DFT results

| Compound | Space group | Case | Theory | Remark | ΔEf [eV] |
|---|---|---|---|---|---|
| Rh3Ni3Cu2Al8 | P4/mmm | neutral Rh-on-Al antisite (Rh_{Al}) (14-fold site), 32-atom supercell, referenced to the pure elements | hybrid DFT (HSE06) | doubtful: it includes the strain energy of another functional's geometry | 1.39 |
| CaYPt2 | P4/mmm | neutral Pt-on-Ca antisite, 32-atom cell, from the pure elements | r²SCAN+SOC | doubtful: it includes the strain energy of another functional's geometry | 1.93 |
| Pd2AuIn | P4/mmm | neutral interstitial H (H_{i}), 32-atom supercell, referenced to the pure elements | DFT (r2SCAN) | - | 0.35 |
| CrFe2GaC | P4/mmm | neutral Fe-on-Cr antisite (Fe_{Cr}), 30-atom supercell, referenced to the pure elements | r²SCAN+rVV10 | - | 0.26 |
| PdN2O6 | - | neutral O vacancy defect (Vac_{O}) (site 1 of 3) in a sheet, 36-atom supercell, referenced to the pure elements | DFT (r2SCAN) | - | 0.75 |
| WMo2VSe8 | P3m1 | neutral interstitial Se (Se_{i}), 36-atom supercell, referenced to the pure elements | r²SCAN+rVV10 | doubtful: the cell, or its vacuum, may be too small for this result | 1.88 |
| MgRh4In3 | I4/mmm | neutral Mg-on-In antisite (Mg_{In}) (site 1 of 2), 32-atom supercell, referenced to the pure elements | MACE-MPA-0 (machine-learned potential) | - | 0.03 |
| La3ScPd12 | P4/mmm | neutral interstitial La (La_{i}), 32-atom supercell, referenced to the pure elements | MACE-MPA-0 (machine-learned potential) | - | 4.39 |
| Ta2TiPt2Se10 | P1 | neutral Pt vacancy defect (Vac_{Pt}) (site 1 of 2), 30-atom supercell, referenced to the pure elements | MACE-MPA-0 (machine-learned potential) | doubtful: it includes the strain energy of another functional's geometry | 2.45 |
| PtPdNi2 | Cm | neutral Pd vacancy defect (Vac_{Pd}), 36-atom supercell, referenced to the pure elements | DFT (PBEsol) | doubtful: it relaxed to a cell whose proportions differ from the given one's by over 8% | 1.64 |
| ScCuSnS3 | P21/m | neutral interstitial Sn (Sn_{i}), 36-atom supercell, referenced to the pure elements | DFT (r2SCAN) | doubtful: the cell, or its vacuum, may be too small for this result | 2.15 |
| RuCu4Al5 | Cm | neutral Cu vacancy defect (Vac_{Cu}) (next to 6 Al, 3 Cu and 1 Ru), 30-atom supercell, referenced to the pure elements | hybrid DFT (HSE06) | doubtful: it includes the strain energy of another functional's geometry | 1.46 |
| In3As2Sb | P-3m1 | neutral As-on-In antisite (As_{In}) (next to 6 As), 24-atom supercell, referenced to the pure elements | optB86b-vdW | doubtful: it includes the strain energy of another functional's geometry | 0.38 |
| BaAg2SiSe2Te2 | C2 | neutral Si vacancy defect (Vac_{Si}), 32-atom supercell, referenced to the pure elements | BEEF-vdW | doubtful: it includes the strain energy of another functional's geometry | 2.04 |
| Sc4InAlN6 | Pmm2 | neutral N vacancy defect (Vac_{N}) (site 2 of 6), 48-atom supercell, referenced to the pure elements | DFT (PBEsol) | - | 3.84 |
| Sn3Ge9Si2 | P1 | neutral Ge vacancy defect (Vac_{Ge}) (site 2 of 9), 28-atom supercell, referenced to the pure elements | BEEF-vdW | doubtful: it includes the strain energy of another functional's geometry | 1.25 |